crystal  symmetry  system  method  remark  result
AlZr₄CN₄  Imm2, #44  constrained to the Zr₄CrCN₄ lattice  r2SCAN  -  DOS near EF (about ±0.2 eV) 0.225 states/eV per atom
SnTe₂  Pa3̄, #205  -  r2SCAN  -  longitudinal wave velocity of the polycrystalline aggregate 2.578 km/s; transverse acoustic velocity vT in polycrystalline form 0.848 km/s; elastic Debye temperature θD 86.56 K
RnF₃  P2₁/c, #14  -  rVV10  -  wavenumber of the lowest-lying optical phonon at the Brillouin zone centre (negative if imaginary) 31.36 cm^-1
In₄Ni  Im3̄m, #229  -  r2SCAN  -  volume 22.8 Å³ per atom
Cd₄SeSPo₂  Ama2, #40  -  r2SCAN  -  volume 32.3 Å³ per atom
ScAsTe  P4/nmm  -  SCAN+rVV10  -  DOS near EF (about ±0.2 eV) 0.359 states/eV per atom
EuSrTi2O6  I-42m  +1.5% biaxial strain in the (001) plane  OFR2  -  theoretical electronic band gap 0.00 eV
Pt₅Co₃  Pmm2, #25  -  MS0  doubtful: it includes the strain energy of another functional's geometry  formation energy from the elements -0.11 eV/atom
Al4N2PSb  Cm  on the lattice of Ga4N2PSb  r2SCAN+rVV10  -  mean nearest-neighbour distance 2.024 Å; first-shell ⟨d⟩ at the Al site 2.018 Å
Sr2CaCl6  Immm  -  rev-vdW-DF2  -  theoretical electronic band gap 5.07 eV
Zn₄S₂SeTe  P3m1, #156  [0001] axis strained uniaxially by -1%  SevenNet-0+D3(BJ) (machine-learned potential)  -  strain energy per atom 0.555 meV atom⁻¹; stress along the uniaxial loading direction (positive for tension) -0.794 GPa
Al₃Ga₃In₂As₈  P3m1, #156  P3m1 configuration, 40% heteroatomic pairs  HSE12s  -  theoretical electronic band gap 1.06 eV
Y3NbO7  Pnma  -  HSE12  -  theoretical minimum direct band gap 5.009 eV
C₄H₁₂Br₄FeP  F4̄3m, #216  -  TASK  -  theoretical electronic band gap 2.33 eV
SnS  P6̄m2, #187  -  PBEsol+SOC  -  DOS near EF (about ±0.2 eV) 0.272 states/eV per atom
GaNiTa  Cmcm, #63  -2% biaxial strain parallel to (010)  PBEsol  -  volume 13.8 Å³ per atom
Na₂CsAs  Fm3̄m, #225  -  PBEsol+D3  -  formation energy from the elements -0.33 eV/atom
Mn₂HgMgTe₄  R3m, #160  -  LDA  not the ground state; doubtful: it includes the strain energy of another functional's geometry  formation energy from the elements 0.02 eV/atom
MgSr₂Te₃  P3̄m1, #164  P3̄m1 configuration, 33% heteroatomic pairs  SevenNet-0 (machine-learned potential)  -  volume 34.0 Å³ per atom
Mo3Se2S2  C2/m  -  PBEsol  -  DOS near EF (about ±0.2 eV) 0.674 states/eV per atom
ZrCoGe  Pnma  -  r2SCAN  -  distance from zirconium to the furthest atom in its first coordination sphere 3.490 Å
CsMg3ZnPAs2  Pmm2  -1% biaxial strain in the (010) plane  GW (G0W0 from r2SCAN)  -  theoretical minimum direct band gap 1.898 eV; median of the energy distribution of optical transitions 5.032 eV
Sr2CoZnO2Te2  P3m1  -  MACE-MPA-0 (machine-learned potential)  -  VRH shear modulus G 22.15 GPa; E_Hill 57.48 GPa; elastic stiffness constant C11 80.58 GPa; elastic stiffness constant C12 39.73 GPa; elastic stiffness constant C13 26.69 GPa; elastic stiffness constant C33 79.51 GPa
Al4Zr3C6  R-3m  -  OFR2  -  DOS near EF (about ±0.4 eV) 0.162 states/eV per atom